Simulation summary

Compound & Space group & Functional & Modulus of rigidity (G) [GPa] & Young modulus [GPa] \\
\hline
Gd8Sc8W7TeO48 & P1 & r²SCAN & 82 & 211 \\